Crystal  System  Method  Remark  Favored charge state with the Fermi energy at the 4H-SiC VBM [e]  Lowest-formation-energy charge state at the 4H-SiC conduction band minimum [e]
H interstitial defect in the vicinity of the nitrided SiO₂/4H-SiC{0001} polar-face interface  1.5 Å into the amorphous SiO2 from interface 1, the Si face, (0001), of 4H-SiC against nitrided SiO2, bonded to 1 C at charge +2, bonded to 1 C at charge -1  DFT-HSE06  one site in one model; shallow levels aren't counted; includes a wider rearrangement of the stack  1  -1